Simulation summary

We ran DFT (r2SCAN) on a Ga atom (bonded to 4 O; 3.75 Å from the defect) at interstitial H (charge +1; as a hydroxyl; nearest metals Ga at 2.4 Å, In at 2.7 Å, Ga at 2.8 Å, Zn at 2.9 Å and Ga at 2.9 Å) in a-InGaZnO₄ (low density, 5.53 g/cc) (remark: such values missed their lab check; a learned potential made the glass) and found that its C_Q(⁷¹Ga) is -10.8 MHz and its EFG asymmetry parameter η is 0.69.
When a Ga atom (bonded to 5 O; to 4 O without the defect; 3.54 Å from the defect) at an O vacancy holding one H (charge -1; as H on metal; the missing O was bonded to 3 In and 1 Ga; nearest metals In at 1.7 Å, Ga at 2.2 Å, In at 2.2 Å, Ga at 2.5 Å and Ga at 3.5 Å) in amorphous In-Ga-O with In:Ga = 2:1 is calculated with HSE06 on r2SCAN geometries (remark: such values missed their lab check; a learned potential made the glass; metals trap two of the electrons, and in HSE06 such forms are almost never as stable as charge +1), the C_Q(⁷¹Ga) is -18.2 MHz.
When a Ga atom (bonded to 4 O at 1.79 to 1.89 Å) (the lower in coupling of 2 such) in amorphous Ga-Zn-O with Ga:Zn = 5:1 (defect-free quenched configuration #2) is calculated with r2SCAN with semicore states (remark: such values missed their lab check; a learned potential made the glass), the C_Q(⁷¹Ga) is 11.7 MHz.
When a Ga atom (bonded to 4 O at 1.81 to 1.90 Å) in amorphous In-Ga-Zn oxide (In:Ga:Zn = 1:4:1) (defect-free, quenched sample 1) is calculated with r2SCAN with semicore states (remark: such values missed their lab check; a learned potential made the glass), the C_Q(⁷¹Ga) is 16.8 MHz.